Computed values

- (0001)-oriented α-quartz GeO2 surface (space group P3_221), 7.6 Å thick: HSE06@PBE VBM depth below vacuum 9.58 eV
- WMoO6 (space group Pmc21), sheet, 2 layers: HSE06@PBE (remark: doubtful) VBM depth below vacuum 8.76 eV
- Li4GeSiS6 (space group Cm), (010) surface, 17.7 Å film: PBE+D3 VBM depth below vacuum 6.03 eV
- (010)-oriented ordered Hf0.5Ti0.5O2 surface (space group P2_1/m), 7.3 Å thick: LAK VBM depth below vacuum 7.79 eV
- (11-20)-oriented Ga3P2As surface (space group P3m1), 3.9 Å thick: WC VBM depth below vacuum 5.49 eV
- (11-20)-oriented La2O2Se surface (space group P-3m1), 4.0 Å thick: DFT-PBEsol VBM depth below vacuum 4.52 eV
- (010)-oriented ZnSnAsP surface (space group Cc), 12.2 Å thick: DFT (LDA) VBM depth below vacuum 5.18 eV
- (11-20)-oriented ordered HgS0.6Te0.4 surface (space group R3m), 6.6 Å thick: DFT (r2SCAN) VBM depth below vacuum 5.65 eV
- Ba2YNbO6 (space group Fm-3m), (110) surface, 5.9 Å film: DFT (r2SCAN) VBM depth below vacuum 5.20 eV
- (100)-oriented theta-Al2O3 surface, 11.6 Å thick: DFT (r2SCAN) VBM depth below vacuum 7.23 eV
- (11-20)-oriented ordered In0.5Ga0.5N surface (space group P3m1), 10.1 Å thick: HSE06@PBE VBM depth below vacuum 6.08 eV
- WS2, nanosheet: DFT (LDA) VBM depth below vacuum 6.07 eV